First-principles data

crystal, space group, functional, remark, formation energy referenced to the Cm phases of In3GaP2As2 and In3GaSb2As2 [meV per atom]
ordered In0.75Ga0.25Sb0.25P0.25As0.5, #8, DFT-HSE06, doubtful: it includes the strain energy of another functional's geometry, 31.13